First-principles data

At the PBEsol ΔSCF on r2SCAN+rVV10 geometries level, a surface Ru atom (bonded to 9 Ru, and to O of the adsorbate; 1.1 Å below the adsorbate-free surface's top heavy atom) beside intact adsorbed MoOCl4 on Ru(0001) slab with an ordered (2×2) overlayer of O adatoms in threefold hcp positions (¼ monolayer) (adsorbed at a surface density of 0.99 × 10¹⁴ per cm²) (remark: its lab check passed, but had no case like this; at best metastable, as a reacted form is lower) shows a Ru 3d5/2 core-level binding energy relative to EF (calibrated against one experimental peak) of 279.72 eV and a Ru 3d5/2 core-level shift with respect to the substrate line of -0.27 eV. According to r2SCAN ΔSCF on r2SCAN+rVV10 geometries, a surface Ru atom (bonded to 6 Al and 4 Ru, and to 2 C and Co of the adsorbate; 0.1 Å above the adsorbate-free surface's top heavy atom) beside reacted dicobalt hexacarbonyl tert-butylacetylene (split into C10H9Co2O4 (on Al and Ru), 2 × CO (on Ru) and H (on Ru)) on bare RuAl(110) (coverage 1.00 per nm²) (remark: its lab check passed, but had no case like this; its calibration, in a metal, may not carry over; other products may be lower) has a Ru 3d5/2 core-level binding energy relative to EF (calibrated against one experimental peak) of 279.37 eV.